compound, space group, system, functional, remark, result
ZrTi₂In₄ intermetallic, I4/mmm, -, r²SCAN, -, Bader volume averaged over Zr sites 18.8 Å3; Bader volume averaged over Ti sites 13.3 Å3; Bader volume averaged over In sites 25.1 Å3
MnTi₃Sb₂(PO₄)₆, P1, -, r²SCAN+U, -, total magnetic moment per atom 0.1 μ_B/atom
Y4Ni3MnO12, P-1, -, r²SCAN+U, -, magnetisation μ0M 0.38 T
Sc6Si2SbSe3, C2/m, -, r²SCAN, -, NN Sc–Si separation 2.67 Å; NN Sc–Se separation 2.73 Å; NN Sc–Sb separation 2.83 Å
Ag5Sn3, Cmcm, -, r²SCAN, -, CIE L* 89; redness (a*) -1; CIE 1976 b* coordinate 1; CIELAB chroma C* 2
C₁₁H₁₃ClN₂O₂, P2₁, -, r²SCAN+rVV10 shifted to the HSE06 gap, -, RI (long-wavelength limit) 1.75; high-frequency relative permittivity 3.07; refractive index n (λ = 589 nm) 1.80; zero-frequency electronic birefringence Δn(0) 0.224; Δn(589 nm) 0.262; constringence 22
Cr2Co3Ni3, Pmmm, -, r²SCAN, -, V/N 11 Å3/atom
AcGeIrO₆, P3̄1c, -, r²SCAN, -, total magnetic moment per atom 0.0 μ_B/atom
Sc₆Fe₂Zn intermetallic, Immm, -, r²SCAN, -, Sc 3d PDOS per atom integrated over occupied states 1.9; Sc 3d-band center vs. EF (occupied states) -1.25 eV; Fe 3d PDOS per atom integrated over occupied states 6.9; Fe 3d-band center vs. EF (occupied states) -2.30 eV; Zn 3d PDOS per atom integrated over occupied states 9.9; Zn 3d-band center vs. EF (occupied states) -6.91 eV
CaYAgIn intermetallic, F4̄3m, -, r²SCAN, -, unscreened free-carrier plasma energy ħω_p 4.37 eV; lowest plasmon frequency 10.90 eV; solar-weighted absorptance of an optically thick sample 46 %; luminous transmittance T_lum for a 10 nm thin film 34 %; average interband ε₂ between 800 and 2500 nm 21
Sc₄Ni₂PtAu intermetallic, R3̄m, -, r²SCAN, -, Bader volume averaged over Sc sites 10.7 Å3; Bader volume averaged over Ni sites 19.8 Å3; Bader volume averaged over Pt sites 27.6 Å3; Bader volume averaged over Au sites 27.7 Å3
Pd₃GaO₆ (palladium gallium oxide), Cmmm, -, r²SCAN, -, V/N 11 Å3/atom
Ti₅VAu₂ intermetallic, P4̄m2, -, r²SCAN, "metallic, and in good metals electrons carry most of the heat", Wiedemann–Franz estimate of κe at T = 300 K 19 W/m·K; bulk modulus divided by modulus of rigidity 1.83; longitudinal sound velocity vL 5.34 km/s; transverse elastic wave velocity vt 3.00 km/s; mean sound velocity vm 3.34 km/s; Debye temperature TD 393 K; minimum lattice thermal conductivity 0.99 W/m·K
Tm₂Te₅ (thulium telluride), Cmcm, -, r²SCAN+rVV10, -, N(EF) with SOC 0.16 per eV per atom
CrRuO4, I41md, -, r²SCAN+U, -, Ru quadrupolar coupling constant CQ (absolute value) 33.2 MHz; highest nuclear quadrupole resonance frequency of ruthenium 9.76 MHz
TiCoPdZn intermetallic, P4mm, -, r²SCAN, -, CIE L* 77; redness (a*) 4; CIE 1976 b* coordinate 2; CIELAB chroma C* 4
Ba₅Eu₈Zn₄O₂₁ (barium europium zinc oxide), I4/m, 151Eu Mössbauer spectrum, r²SCAN, -, mean isomer shift δ with respect to EuF₃ 1.6 mm/s
MgP₃O₉, Cc, -, HSE06, -, largest sphere-integrated O moment magnitude 0.35 μ_B
MgGa₂H₂F₆, P3̄m1, -, r²SCAN+rVV10, -, Bader volume averaged over Mg sites 4.4 Å3; Bader volume averaged over Ga sites 11.4 Å3; Bader volume averaged over H sites 11.3 Å3; Bader volume averaged over F sites 16.9 Å3
RhPt₅In₂ intermetallic, Pbam, -, r²SCAN, -, Bader volume averaged over Rh sites 15.2 Å3; Bader volume averaged over Pt sites 17.4 Å3; Bader volume averaged over In sites 12.8 Å3
C₁₆H₁₂N₂O₅Zn, P2₁, -, r²SCAN+rVV10, -, effective mass of electrons at an angle of 4° to the crystallographic a axis 19 m_0; electron effective mass along b 22 m_0
TaW₂Mo intermetallic, Pmmm, -, r²SCAN, -, NN Ta–Mo separation 2.76 Å; shortest W–W bond length 2.76 Å
Mg₅Au intermetallic, Cmmm, -, r²SCAN, -, unscreened free-carrier plasma energy ħω_p 7.05 eV; minimum unscreened plasma energy over polarizations 6.61 eV; lowest plasmon frequency 10.64 eV; plasmonic figure of merit −ε′/ε″ at 633 nm 1.3; solar-weighted absorptance of an optically thick sample 18 %; luminous transmittance T_lum for a 10 nm thin film 18 %
CaIr₂Si₂ (calcium iridium silicide), P4/nmm, 193Ir Mössbauer spectrum, r²SCAN, -, ⟨δ⟩ relative to Ir metal 0.80 mm/s